First-principles data

| crystal | space group | case | theory | remark | E_form [eV] |
|---|---|---|---|---|---|
| Zr-Ti-Fe compound ZrTi4Fe5 | P4/mmm, No. 123 | V(Ti)^{×} center (site 1 of 2), 40-atom cell, from the pure elements | MACE-MPA-0 (machine-learned potential) | - | 3.9 |
| La2Cu3MnGe4 (lanthanum copper manganese germanide) | P-4m2, No. 115 | Mn(Ge)^{×} center (site 1 of 3), 30-atom cell, from the pure elements | BEEF-vdW | doubtful: it includes the strain energy of another functional's geometry | 1.0 |
| AsBeHSr | P4/nmm, No. 129 | H(i)^{×} center, 32-atom cell, from the pure elements | r2SCAN | - | 1.8 |
| Ge7S3Se4 | Cm, No. 8 | Se(S)^{×} center (site 1 of 3), 42-atom cell, from the pure elements | PBEsol | - | 0.1 |